With r2SCAN, we obtain for Y_Zr–Y_Zr in zircon-type ZrSiO4 (lowest-energy configuration for each charge state) (remark: the pair may not be bound; not checked against measurements) a V_rel (q = -2, EF = VBM) of 17.4 Å3, a relaxation volume of the defect with charge -2, electron chemical potential at the CBM of 8.6 Å3, a slope of defect formation energy vs. (001) biaxial tensile strain, charge state -2, Fermi level at VBM of -296 meV/% and a ∂E_form/∂ε for [100] uniaxial loading with free lateral relaxation, tensile strain positive, charge -2, Fermi energy at the VBM of -141 meV/%.